r2SCAN+rVV10//rev-vdW-DF2 gives the surface step MoCl4* + Si* → MoCl3* + SiCl* on the (321) face of molybdenum (remark: the same calculation in rev-vdW-DF2 missed its lab check; close to its periodic image, so may depend on the cell's size; a reactant or product has no intact minimum) an activation barrier from the separately adsorbed reactants of 1.57 eV.

r2SCAN+rVV10//rev-vdW-DF2 gives the reaction Me-amd* + HI* → HMe-amd* + I* on Ru(0001) (HMe-amd: N,N'-dimethylacetamidine, Me-amd: N,N'-dimethylacetamidinate) (remark: the same calculation in rev-vdW-DF2 missed its lab check) an activation barrier from the separately adsorbed reactants of 0.16 eV.